Calculations on ordered CdS0.75Se0.25 (I4/mmm, no. 139) (uniaxially strained by +2% along [100], zero transverse strain) with r²SCAN yield a mean nearest-neighbor separation of 2.727 angstrom, a smallest first-neighbour distance of cadmium of 2.682 angstrom and a first-shell Cd bond distance (max.) of 2.826 angstrom.